Calculated properties

## (111)-oriented TiN with one NH on every N site of the next growth layer, C atom (bonded to 2 H, C and Al; one of 3 alike) of intact adsorbed AlEt3, surface coverage 1.08 nm⁻²
r²SCAN ΔSCF on r²SCAN+rVV10 geometries results
remark: not checked against measurements; an idealized termination; the hole is probably overscreened in this small cell
core-level C 1s binding-energy shift (relative to C bonded to 2 H, C and Al in gaseous AlEt3, after adding the adsorbate-free surface's work function): -3.16 eV
final-state (screening) part of the C 1s shift (relative to C bonded to 2 H, C and Al in gaseous AlEt3, after adding the adsorbate-free surface's work function): -1.46 eV

## the reaction Ni(EtCp)2* → Ni(EtCp)* + (EtCp)* on Al-terminated Ni2Al3(10-11)
RPBE//rev-vdW-DF2 results
remark: DFT didn't follow the whole path; the saddle is mainly another motion than the bond's breaking
activation barrier from the adsorbed reactant: 1.15 eV
energy of the transition state relative to the gas-phase reactant: 0.46 eV